{"formula": "amorphous In-Zn oxide (In:Zn = 1:3)", "case": "In atom (bonded to 6 O; 3.16 Å from the defect) at interstitial H (charge -1; as H on metal; nearest metals Zn at 1.6 Å, In at 1.9 Å, Zn at 2.7 Å, Zn at 3.0 Å and Zn at 3.1 Å)", "xc": "DFT-r2SCAN", "remark": "such values missed their lab check, which had only other elements; a learned potential made the glass; usually not the lowest form at this charge; the sign means little, as η is near 1", "¹¹⁵In nuclear quadrupole coupling constant (C_Q) [MHz]": -200, "quadrupole asymmetry parameter η": 0.95}
{"formula": "otherwise clean Ge(001)-2×1, strained by −3.0% in its plane", "case": "reaction GeH3* → GeH2* + H* (decomposition of an adsorbed fragment; the group's H moves to a surface Ge atom that is two bonds from its site, and its Ge atom bonds to a surface Ge atom that is two bonds from its site) at the two atoms of one dimer (Ge-GeH3 and Ge-H), 2.41 nm² cell", "xc": "r2SCAN+rVV10", "remark": "a state with two lone dangling bonds may have a lower, spin-polarized form", "r(H-Ge), bond formed, in the product geometry [angstrom]": 1.54, "d_Ge-Ge (new bond, final state) [angstrom]": 2.50}
{"formula": "the reaction RhCl(CO)2* → Rh(CO)2* + Cl* on Rh(211) precovered with 11.2 H per nm²", "case": "1.07 nm² cell", "xc": "harmonic transition-state theory on RPBE//rev-vdW-DF2", "remark": "the barrier may be too high, as the path starts above the reactants' lowest state; any barrier to entering the layer is left out; may be too fast, as any rise to the separated fragments isn't counted", "log10(s_r) at 300 °C, with s_r the reactive sticking coefficient without blocking by the layer": 0.0}
{"formula": "Cl/GaAs(110) with 11.8 Cl atoms nm⁻² adsorbed on the originally clean surface", "case": "reaction 1/2 Cl2(g) → Cl(surface), A = 1.35 nm² per surface cell", "xc": "r2SCAN+rVV10", "remark": "this method missed its lab check on metals; a rebuilt layer, which a real surface needn't reach", "coverage-averaged reaction energy, 8.9 nm⁻² → this coverage [eV]": -1.35}
{"formula": "free-standing SnO2(110) thin film (rutile, P42/mnm, 6 cation layers)", "case": "2×1 lateral cell (43 Å²), no adsorbates, 1 substitutional Ge at Sn sites, dopants in the film centre", "xc": "r2SCAN+rVV10", "remark": "not checked against measurements", "layer-resolved mean bond-vector change on doping, cation layer 1 from either surface, face-averaged [angstrom]": 0.01, "layer-resolved mean bond-vector change on doping, cation layer 2 from either surface, face-averaged [angstrom]": 0.01, "layer-resolved mean bond-vector change on doping, cation layer 3 from either surface, face-averaged [angstrom]": 0.05}
{"formula": "amorphous Ga-Zn oxide (Ga:Zn = 1:5)", "case": "O atom (bonded to 2 Ga and 1 Zn; 2.97 Å from the defect) at an O vacancy (charge 0; the missing O was bonded to 2 Ga and 1 Zn; nearest metals Ga at 1.6 Å, Ga at 1.8 Å, Zn at 2.5 Å, Zn at 3.0 Å and Zn at 3.4 Å)", "xc": "DFT-r2SCAN", "remark": "such values missed their lab check; a learned potential made the glass", "¹⁷O QCC (C_Q) [MHz]": -3.50, "quadrupole asymmetry parameter η": 0.40}
{"formula": "theta-Al2O3", "case": "(H_{i} + F_{O}) complex, charge +1, spin 1/2, on the O site with 3 Al at a mean 1.83 Å, about C1 symmetry, nucleus: Al with 3 O at 1.73 to 1.77 Å, 1 F at 1.86 Å and 1 H at 1.98 Å, 1.98 Å from the atom with the most spin", "xc": "DD-PBE0 on HSE06 geometries", "remark": "this charge is never the stable one", "²⁷Al C_Q [MHz]": 14.2, "spin-up minus spin-down electron count in the atom's Voronoi cell [electrons]": 0.045}
{"formula": "the reaction Ir(CH2CH)(C2H4)* → Ir(CH2CH)* + C2H4* on Ir(100)", "xc": "rev-vdW-DF2", "remark": "this method missed its lab check; the saddle is mainly another motion than the bond's breaking", "activation energy from the adsorbed reactant [eV]": 0.72}